First-principles data

crystal  symmetry  system  method  remark  result
amorphous InGaZnO4 of low density (4.75 g/cm³)  -  In atom (bonded to 5 O at 2.07 to 2.24 Å), defect-free, quenched sample 1  HSE06 on r2SCAN geometries  such values missed their lab check, which had only other elements; a learned potential made the glass  ¹¹⁵In quadrupole coupling C_Q (eQV_zz/h) -151 MHz
amorphous oxide with a metal composition of In:Ga:Zn = 1:3:2  -  O atom (bonded to 2 Ga and 1 Zn; 2.76 Å from the defect) at interstitial H (charge -1; as H on metal; nearest metals Ga at 1.5 Å, Zn at 2.5 Å, In at 2.5 Å, Ga at 3.0 Å and Zn at 3.4 Å)  LAK on r2SCAN geometries  such values missed their lab check; a learned potential made the glass; usually not the lowest form at this charge  C_Q(¹⁷O) 5.31 MHz
bare Ru(0001)  -  reaction RuCp2 → C10H9Ru* + H* (by C-H scission; RuCp2 = bis(cyclopentadienyl)ruthenium) at a full inhibitor layer of butylphosphonic acid (bound by BuPO3H2 → PC4H10O3* + ½ H2; 5.7 per nm²), less one molecule per cell,, 1.57 nm² cell, gas at 10 Pa  transition-state theory on rev-vdW-DF2//r2SCAN+rVV10  not checked against measurements; an unconfirmed saddle; assumes that the H is carried off; the reference layer relaxed to a lower form; the top may be a constrained point on the way into the layer; with estimated vibrations  log10 of the net rate per site in s⁻¹ at 150 °C, ignoring competing reactions -18.2; log10 of the net rate per site in s⁻¹ at 250 °C, ignoring competing reactions -14.8; log10 of the net rate per site in s⁻¹ at 350 °C, ignoring competing reactions -12.5
NH<sub>2</sub>- and NH-covered beta-phase Si<sub>3</sub>N<sub>4</sub>(0001) (6.0 and 6.0 per nm², respectively)  -  surface N atom (bonded to H and Si, and to Si of the adsorbate; donating an H bond to N; level with the adsorbate-free surface's top heavy atom) beside the adsorbed product of the step N-SiHCl2* + NH3 → N-SiHCl(NH2)* + HCl (earlier: SiHCl3 binds at N-H and loses Cl as HCl), adsorbed at an areal density of 0.67/nm²  HSE06 ΔSCF on r2SCAN+rVV10 geometries  its lab check passed, but had no case like this; the product may have lower forms  N 1s BE (vs. E<sub>vac</sub> of the adsorbate-free surface, one-point calibration to experiment) 401.57 eV; N 1s relative binding energy (substrate line set to zero) 1.13 eV
CH<sub>2</sub>CO on the (111) surface of iridium precovered with 15.5 zinc atoms per nm²  -  slab cell with a surface area of 1.03 nm²  RPBE//rev-vdW-DF2  the same calculation in rev-vdW-DF2 missed its lab check on clean surfaces  E<sub>ad</sub> (negative = bound) 0.56 eV; ΔΔE_ads vs. clean surface (positive = weaker binding) 1.43 eV
anti-ThCr2Si2-type La<sub>2</sub>BiO<sub>2</sub>  -  after r2SCAN structural relaxation  r2SCAN + Boltzmann transport with a constant mean free path  this method missed its lab check; so anisotropic that a polycrystal's value can lie far from the mean; numerically unsure, as it hardly conducts in one direction  apparent carrier concentration from the magnitude of the mean Hall coefficient at 295 K 1.38 ×10²² cm⁻³
diamond (C)  -  Cu substitutional (Cu<sub>C</sub>), most stable configuration of each charge state  r²SCAN  -  defect relaxation volume for q = 0 9.0 Å3; dE_f/dε for biaxial strain in the (001) plane, tension positive, q = 0 -453 meV/%; slope of defect formation energy vs. axial tensile strain, uniaxial stress in the [110] direction, q = 0 -224 meV/%
hydroxylated monoclinic HfO2(-111), with 2.3 terminal OH, 2.3 bridging OH and 2.3 H2O per nm²  -  reaction O-H* + SiMe3(NMe2) → O-SiMe3* + HNMe2 (first ligand exchange), A<sub>cell</sub> = 1.31 nm²  RPBE//r2SCAN+rVV10  not checked against measurements  pre-reaction adsorption energy (negative = energetically favorable) 0.49 eV; E<sub>rxn</sub> (non-interacting reactants to non-interacting products) -0.19 eV; net energy change from isolated reactants to isolated products at the most favorable site examined -0.23 eV
an isolated pair of neutral Al and Si atoms  -  lowest electronic state found, relative to the separate atoms  scalar-relativistic ωB97M-V  not checked against measurements  E<sub>int</sub> at R = 0.4 Å 884.1 eV; E<sub>int</sub> at R = 0.45 Å 683.1 eV; E<sub>int</sub> at R = 0.5 Å 529.3 eV; E<sub>int</sub> at R = 0.6 Å 299.3 eV; E<sub>int</sub> at R = 0.7 Å 176.7 eV; E<sub>int</sub> at R = 0.8 Å 110.2 eV
α-quartz SiO<sub>2</sub>  P3<sub>2</sub>21  S substitutional on O (S<sub>O</sub>)  DD-RSH-CAM  -  shortest S–Si bond length, q = -2 2.05 Å; S off-site displacement, q = -2 0.67 Å
gas-phase reaction Te(iPr)Cl → TeCl + iPr  -  -  PBE0-D3(BJ)  -  reactant Te-C distance to the leaving group 2.159 Å; cumulative Wiberg-Mayer bond order of the leaving ligand to the remaining fragment 0.93; relaxed force constant of the dissociating bond 186 N/m; Bader charge of the leaving ligand in the reactant -0.11 e; electronic dissociation energy to unrelaxed fragments 261 kJ/mol
2H-phase MoSe<sub>2</sub> (P63/mmc) with 12.5% substitution of Nb for Mo (dopant density 2.0×10²¹ cm⁻³)  -  bulk layered material, ordered neutral dopants, lattice constants fixed at pristine r2SCAN+rVV10 values, SOC neglected  r2SCAN on r2SCAN+rVV10 geometries  the same calculation in HSE06 missed its lab check; the sampled k-points may miss some valleys  m*<sub>opt</sub> (holes) 1.00 m_0; bare free-carrier plasmon energy 1.67 eV
otherwise H-covered Si(001)-2×1, with its top layer of Ge  -  band of the symmetric stretch of H bonded to B and Ge (mixed with the antisymmetric stretch of H bonded to B and Ge; one mode per cell) at the reacting site after the step B2H6(g) → BH3* + BH3(g) (at the two atoms of one dimer (bare Ge and bare Ge)), 2.4 nm² per periodic cell  rev-vdW-DF2  not checked against measurements; the product may have lower forms  integrated IR absorption intensity per cell, polarised along the surface normal 0.1 km/mol
Sc-doped wurtzite AlN with Sc on 33.3% of cation sites  -  film orientation (0001), -3% biaxial strain, Al<sub>32</sub>Sc<sub>16</sub>N<sub>48</sub> simulation cell, one quasi-random structure  r2SCAN+rVV10  not checked against measurements  √(C<sub>33</sub>^D/ρ) 9.53 km/s
Hf<sub>0.5</sub>Zr<sub>0.5</sub>O<sub>2</sub> (polar orthorhombic, No. 29) doped with Lu and Ta on 6.25% and 6.25% of the cation sites respectively  -  fully relaxed, one Hf<sub>14</sub>Zr<sub>14</sub>Lu<sub>2</sub>Ta<sub>2</sub>O<sub>64</sub> special quasirandom structure (SQS), single-domain, x_1 along the long axis and x_3 along P, with P referenced to fluorite  r2SCAN+rVV10  not checked against measurements  second-order elastic constant C11 386 GPa; second-order elastic constant C22 398 GPa; second-order elastic constant C33 385 GPa; second-order elastic constant C23 130 GPa; second-order elastic constant C13 114 GPa; second-order elastic constant C12 150 GPa
reaction W(CH<sub>3</sub>)<sub>6</sub>(g) + 2 SiH<sub>2</sub>I<sub>2</sub>(g) → WSi<sub>2</sub>(s) + 6 CH<sub>3</sub>(g) + 4 HI(g)  -  -  optB88-vdW//rev-vdW-DF2  this method missed its lab check, putting depositions too far uphill  ΔE<sub>elec</sub> of reaction 9.27 eV; Δ<sub>r</sub>G at 200 °C, p<sub>i</sub> = 1 bar for every gas 3.76 eV; Δ<sub>r</sub>G at 300 °C, p<sub>i</sub> = 1 bar for every gas 2.77 eV; Δ<sub>r</sub>G at 400 °C, p<sub>i</sub> = 1 bar for every gas 1.79 eV